Simulation summary

| compound | system | method | remark | avg. effective CN of Gd | average nearest-neighbor bond length of Gd [Å] | avg. Gd partial charge (Bader) [e] | closest Gd···Gd contact distance [Å] | nearest oxygen vacancy–gadolinium distance [Å] | mean bond-vector change far from the dopant atoms [Å] |
|---|---|---|---|---|---|---|---|---|---|
| unsupported (111) nanosheet comprising 6 cationic layers of m-HfO<sub>2</sub> (P21/c) | unpassivated, 49 Å² cell containing 2 Gd_Hf and 1 oxygen vacancy, dopants in the second cation layer from the surface | r2SCAN+rVV10 | not checked against measurements | 6.55 | 2.312 | 2.13 | 3.54 | 3.50 | 0.04 |